Computed values

| formula | system | theory | remark | result |
|---|---|---|---|---|
| one Ga atom on free-standing monolayer 1H-MoTe2 with one Mo vacancy | at the transition state for passing through | r²SCAN+rVV10 | the highest hop lies on one face, not in the crossing | distance from the sheet's mid-plane 3.94 Å; Bader charge of Ga 0.48 e; Hirshfeld moment of Ga 0.07 μB; net spin moment 5 μB; shortest Ga-Te distance 2.85 Å; deformation energy of the sheet 0.24 eV |
| single Ir adatom on a free-standing pristine 1T-PtSe2 monolayer | at its most stable site | r²SCAN+rVV10 | at its deepest site the atom has taken the place of one Pt, which it pushed off; a lower state that displaces an atom of the sheet isn't counted | distance from the sheet's mid-plane 0.37 Å; Bader charge of Ir 0.30 e; Hirshfeld moment of Ir 0.26 μB |
| lone Re atom on free-standing trigonal-prismatic (1H) monolayer MoS2 with two O replacing the stacked S pair of one column | at the saddle point for penetration through the sheet | r²SCAN+rVV10 | - | distance from the sheet's mid-plane 0.12 Å; Bader charge of Re 1.01 e; Hirshfeld moment of Re 0.19 μB; net spin moment 1 μB; shortest Re-O distance 1.99 Å; shortest Re-Mo distance 2.18 Å |
| one Ta atom on free-standing pristine monolayer 1H-MoS2, at 4% biaxial tension | where it lands | r²SCAN+rVV10 | this method missed its lab check | distance from the sheet's mid-plane 2.43 Å |